Task: estimate the transition-state theory on optB88-vdW//r2SCAN+rVV10 (no better than guessing on published processes) result for the initial uptake of MoCl5 after the inhibitor dichlorodimethylsilane (100 Pa; a full layer wherever it stays) on bare (100) face of TiN vs. amorphous SiO₂ with 4.1 OH per nm² (precursor pressure of 10 Pa) (remark: r2SCAN+rVV10 missed its lab check on sticking probabilities; first steps on ideal surfaces, not a film's selectivity; one patch of a glass that a learned potential made; the slab has a lower form; this approach missed its lab check on selectivity; uptake on SiO2 may be too low; uptake on TiN(100) may be too high).
Answer: orders of magnitude in uptake-rate ratio, TiN(100) over SiO₂, at 250 °C 0.0 and orders of magnitude in uptake-rate ratio, TiN(100) over SiO₂, at 400 °C 10.7